Boltzmann equation in PET-MAD, on a structure that the potential relaxed and DFT didn't predicts that CaBe₂V₂O₈ (P3̄, #147) (temperature: 600) has a κC/(κP + κC) at 600 K (phonon BTE, ML potential) of 11 %, a Γ_4ph/Γ_total of heat-carrying modes (600 K, BTE, ML potential) of 12 % and a phonon MFP at 50% of cumulative κL at 600 K from the Boltzmann transport equation with an MLIP of 10.6 nm.